Calculated properties

## Si0.5Ge0.5(100)-(2×1), with one H on each dimer atom, surface Si atom (bonded to H, Si and 2 Ge; 0.1 Å below the surface's top heavy atom; one of 2 alike)
r²SCAN+rVV10 results
remark: one random arrangement of the alloy
Si-H bond distance: 1.49 Å
Si-Si bond distance: 2.35 Å
smallest bonded Si–Ge distance: 2.39 Å
longest Si–Ge bond: 2.44 Å